{"formula": "MoTaN", "sg": "P4/nmm, tetragonal", "case": "Au dopant on a Mo site, 1 of 8 replaced", "xc": "rev-vdW-DF2", "electronic DOS in a window of about ±0.4 eV centered on the Fermi energy [states/eV per atom]": 0.381}
{"formula": "IrYO5", "sg": "C2/c, monoclinic", "case": "F dopant on an O site (site 1 of 3), 1 of 20 replaced", "xc": "r2SCAN", "electronic DOS in a window of about ±0.4 eV centered on the Fermi energy [states/eV per atom]": 0.513}